Computed values

P4/mmm TiAl(101) on R-3m PtCoO2(01-12), fit 4 / r2SCAN+rVV10 / work of separation 3.54 J/m² / shortest distance across 1.84 Å / contact potential -0.563 eV
Au(100) deposited on RuSb₂(101) / r2SCAN+rVV10 (remark: this method failed a lab check: work of separation) / work of separation 2.20 J/m²
PbS(100)/AlN(101̄0) junction / r2SCAN+rVV10 with HSE06 band edges / valence offset (film less substrate) 1.99 eV / conduction offset (film less substrate) -3.21 eV
BaZrO₃(100)/SrTiO₃(100) junction / r2SCAN+rVV10 with HSE06 band edges / valence offset (film less substrate) -0.401 eV / conduction offset (film less substrate) 0.943 eV
KDyS₂(101̄1) deposited on Si(100) / r2SCAN+rVV10 / work of separation 1.06 J/m² / shortest distance across 2.22 Å / interface dipole -2.09 eV
Cu(100) deposited on ScF₃(100) / r2SCAN+rVV10 with HSE06 band edges (remark: this method failed a lab check: a barrier's change between two metals on one substrate) / electron barrier 1.69 eV / hole barrier 7.10 eV
Ga4GeSb2Se in I-42m / r2SCAN+rVV10 / mass that the first step takes up as Mg 3.6 %
NbRuSb(110) deposited on cubic GeTe(110), lattice match 4 / r2SCAN+rVV10 / work of separation 1.76 J/m² / shortest distance across 2.47 Å / interface dipole -0.371 eV
Rh(111)/ZnTiO₃(101̄4) (ilmenite structure) interface / r2SCAN+rVV10 with HSE06 band edges / electron barrier 1.88 eV
Rb₂HgO₂(001) deposited on cubic CsPbBr₃(110), lattice match 2 / r2SCAN+rVV10 / work of separation 0.117 J/m² / shortest distance across 3.44 Å / interface dipole -0.560 eV
SrPd₂(100) deposited on InN(101̄0) / r2SCAN+rVV10 with HSE06 band edges (remark: this method failed a lab check: a barrier's change between two metals on one substrate) / electron barrier -0.672 eV / hole barrier 1.36 eV
LuPd(111) deposited on CaCl₂(010) / r2SCAN+rVV10 (remark: this method failed a lab check: work of separation) / work of separation 0.707 J/m²